r²SCAN+rVV10 predicts that the etch step (*Ge)2(*GeH)GeH + NH3(g) → (*Ge)(*GeH)GeH(NH2) + *GeH (NH3 breaking the Ge-Ge back bond) on Ge(100)-(2×1), with one H on each dimer atom (1.28 nm² cell) (remark: not checked against measurements) has an initial-state adsorption energy Ead (negative for binding) of -0.27 eV and a reaction energy from separated reactants to product of 0.95 eV. HSE06-D3(BJ)//r²SCAN+rVV10 with a CCSD(T) cluster correction gives the etch step (*O)3Sn(OH) + HF(g) → (*O)3SnF + H2O(g) (HF replacing OH; Sn in place of the reacting Si atom) on hydroxylated α-cristobalite SiO2(101) (4.9 OH/nm², single silanols) (in-plane cell area of 1.63 nm²) (remark: not checked against measurements; a lower adsorbed state, with the proton already passed, may exist) an initial-state adsorption energy Ead (negative for binding) of -0.54 eV.